m-ZrO2, Sc–Al defect pair (Sc_{Zr}–Al_{Zr}), charge -1, spin 1/2, about C1 symmetry, nucleus: Zr with 7 O at 2.05 to 2.31 Å, 2.31 Å from the atom with the most spin by HSE06 (remark: this charge is never the stable one; the isotropic part is numerically unsure by about 3 MHz; the isotropic part lacks core polarization) -> ⁹¹Zr Fermi contact term A_iso 9.98 MHz
ordered Hf0.5Zr0.5O2 (No. 7), H–Al defect pair (H_{i}–Al_{Zr}), polar orthorhombic phase, Hf and Zr in alternate (001) planes, charge -1, spin 1/2, about C1 symmetry, nucleus: Zr with 7 O at 2.09 to 2.48 Å, with the most spin by HSE06 (remark: hardly checked against measurements for such a metal; this charge is never the stable one; much of the isotropic part may be the PAW potential's error; the isotropic part is numerically unsure by about 3 MHz; the orbital term is left out, and may be large; the isotropic part lacks core polarization) -> ⁹¹Zr Fermi contact term A_iso 72.5 MHz